DFT results

1. NaZnSiO3(OH) in P212121: r2SCAN+rVV10 E_form -2.1 eV atom⁻¹
2. Ba4Fe4O9 in Fmmm: r2SCAN+U E_form -2.3 eV atom⁻¹
3. OH2I3Cl in P21: r2SCAN+D4 E_form -0.5 eV atom⁻¹
4. Cs2TlF3 in P-3m1: DFT-HSE06 E_form -2.4 eV atom⁻¹